[r2SCAN] YZn₂Ga in P6₃/mmc: energy of formation = -0.4 eV per atom
[r2SCAN+rVV10] CsGa₃S₅ in P2₁/c: energy of formation = -1.1 eV per atom